Simulation summary

1T-hafnium(IV) sulfide | r²SCAN+D3(BJ) | volume 22.2 Å³ per atom
Co1 Mn1 in No. 156, +2.4% biaxial strain in the (10-10) plane, other dimensions held | PBEsol+DMFT | largest lasting moment of a d shell in the paramagnet 0.709 μB | largest instantaneous moment of a d shell 2.195 μB | mass enhancement of the quasiparticles 1.825